{"compound": "dangling bond on a Si atom bonded to three O, with Br added, near the interface of SiO2 on Si(110)", "system": "depth in a-SiO2 = 4.3 Å, relative to interface 2", "method": "HSE06", "remark": "one site in one model; shallow levels aren't counted; a lower structure may be missing", "defect charge stable across the Si bandgap [e]": 0.00}
{"compound": "H interstitial close to the Si(111)/Si3N4 interface", "system": "host a-Si3N4, depth from interface 1: 0.9 Å, bonded neighbors: 1 N at q = +1, 1 N at q = -1", "method": "r2SCAN", "remark": "one site in one model; shallow levels aren't counted", "defect charge stable across the Si bandgap [e]": 1}
{"compound": "O vacancy near the interfaces of HfO2 over SiO2 on Si(110)", "system": "Si(110)/a-SiO2 interface 1, upper Si face, 1.2 Å inside the SiO2, site with 2 nearest-neighbor Si", "method": "r2SCAN", "remark": "one site in one model; shallow levels aren't counted; the defect moves or rebonds away from this site", "defect charge stable across the Si bandgap [e]": 0.00}
{"compound": "trivalent silicon center (three Si-Si back bonds) plus added sulfur near the (001) Si/HfO2 boundary", "system": "at a depth of 0.6 Å in Si, measured from interface 1 between its upper (001) face and HfO2", "method": "r2SCAN", "remark": "one site in one model; shallow levels aren't counted; a lower structure may be missing; the passivant also bonds to other atoms; the defect moves or rebonds away from this site", "defect charge stable across the Si bandgap [e]": 0.00}